crystal	space group	case	functional	remark	result	measured
Hf2MoO6	P21/c	(001) surface	r2SCAN+rVV10	-	surface energy σ 1.74 J/m²	-
InO3Y	P6_3cm, #185	-	G0W0 with the Bethe-Salpeter equation (from r2SCAN)	-	lowest G₀W₀-BSE excitation energy at Q = 0 4.01 eV; calculated binding energy of the exciton associated with the optical gap 0.33 eV	-
AlGa2InO6(110) slab	C2/c, #15	-	r2SCAN+rVV10	about 0.6 eV more on a face of like energy	χ (semilocal DFT) 4.39 eV; IE (semilocal DFT) 7.14 eV	-
GeMgO6Te	R3, #146	-	HSE06	-	magnetization M 0.00 μB/atom	-
BiIn3Te4	I4/mmm, #139	-	r2SCAN+rVV10	-	surface energy for the energetically favored orientation and termination 0.33 J/m²; electron work function for the energetically most favorable surface orientation and termination 4.55 eV	-
Li2HfO3	Cmmm	-	HSE06	-	calculated minimum vertical gap between the valence and conduction bands 6.23 eV; calculated band gap in the presence of spin-orbit coupling 5.71 eV	-
C2H6N4S2(110) slab	C2/c, #15	-	r2SCAN+rVV10	-	surface energy σ 0.23 J/m²	-
S32Si15Ti	I-4, #82	-	B3LYP	-	V/N 24.3 Å^3/atom	-
C2NaO6Pr	Pmc2_1, #26	-	r²SCAN	-	volumetric mass density 4.05 g/cm3; ΔE vs. competing phases -31 meV/atom	-
antiperovskite NTi3Tl(100) slab	-	-	r²SCAN	on the Ti2N side of (100), with the saddle 0.46 eV below the gas	r2SCAN activation energy for H2O dissociation from the gas phase 0.00 eV	-
Ca2Na3S6Sb	C2/m, #12	-	r²SCAN	-	formation energy from the elements -1.43 eV/atom	-
Ca3GaO	Pm-3m	(100) surface	r²SCAN	on the Ca2O side of (100), N next to Ca, H to O	r2SCAN final-state (FS) energy of NH3 split into neighbouring adsorbates -0.20 eV	-
CsZnTl4	Cmcm	-	RPBE	−0.49 eV on another face	ΔE_ads(COOH) at the RPBE level -0.13 eV	-
12R-F6FeLiRb2(01-18) slab	-	-	r2SCAN+U	-	surface energy σ 0.45 J/m²	-
beta-Al2Te3	P21/c	(001) surface	r2SCAN+rVV10	-	ionization energy 5.23 eV	-
AsBaBeFO4	Cc, #9	-	r2SCAN+rVV10	-	V/N 13.1 Å^3/atom	-
Si(100) slab	-	-	r2SCAN+rVV10	-	surface energy σ 1.63 J/m²	surface energy 1.36 J/m² (diamond, single crystal, (100) face)
Ni2Sn(11-24) slab	P6_3/mmc, #194	non-spin-polarized	r²SCAN	-	work function 4.50 eV	-
CdGaPS	R3m, #160	-	HSE06	-	calculated VBM–CBM gap 2.14 eV	-
CuGePr(10-12) slab	P6_3/mmc, #194	-	RPBE	-	DFT (RPBE) adsorption energy for H* -0.73 eV; DFT (RPBE) adsorption energy for S* -2.31 eV; ΔE_H* − ΔE_S* (RPBE) 1.58 eV	-
InLi2Rh(110) slab	F-43m, #216	-	r²SCAN	-	work function 3.81 eV	-
Co2La(10-11) slab	P6/mmm, #191	-	r²SCAN	-	ΔE_ads of undissociated H2 at the r²SCAN level -0.13 eV	-
spinel CdFe2O4	Fd-3m, #227	-	r2SCAN+U+rVV10	-	maximum local moment m_max 4.01 μB; magnetisation μ0M 0.00 T; energy of the lowest non-ferromagnetic order relative to the ferromagnetic state -20 meV per magnetic atom	-
CMgSc3(111) slab	Pm-3m, #221	-	r²SCAN	-	surface energy σ 1.63 J/m²	-
LiSe5Sn4	I4/m, #87	-	r²SCAN	-	G-modulus 23 GPa; E-modulus 61 GPa	-
Hf4N8Sc3	C2/m, #12	-	r2SCAN+rVV10	-	magnetization M 0.00 μB/atom	-
GeHo3Si4	P-62c, #190	-	r²SCAN	4f moments left out	magnetization M 0.00 μB/atom	-
Au2Mg3Zn(041) slab	Cmmm, #65	-	r²SCAN	-	work function 3.85 eV	-
AlFe2V	Fm-3m, #225	-	PBEsol	-	V/N 11.2 Å^3/atom	-
As7AuIn32P24	Cmm2, #35	-	r2SCAN+rVV10	-	incompressibility 66 GPa	-
Mg2P2Zn	P3m1, #156	-	the study of doping limits (r2SCAN, against HSE06's band edges)	-	n-type doping limit (E_CBM − EF) 0.35 eV; lowest Fermi level attainable by p-type doping, referenced to the VBM -0.04 eV; larger of the doping-limit offsets EC − E_lim(n) and E_lim(p) − EV 0.35 eV	-
Ni2Ti	I4/mmm, #139	-	r²SCAN	-	volumetric mass density 7.52 g/cm3; cohesive energy 5.04 eV/atom; N(EF) 0.778 per eV per atom	-